First-principles data

Within r2SCAN, ZrOs on c-BN(110) is found to have a γ<sub>int</sub> of 3.30 J m-2.